DFT results

compound & symmetry & theory & density [g/cm³] & energy above competing phases [meV/atom] & cohesive energy [eV/atom] \\
\hline
Sr2Ag2ZrS5 & C2/m & r²SCAN & 4.73 & 13 & 4.54 \\
Ba$_2$(C$_2$O$_4$)F$_2$ & #12 & r²SCAN+rVV10 & 4.11 & 58 & 5.97 \\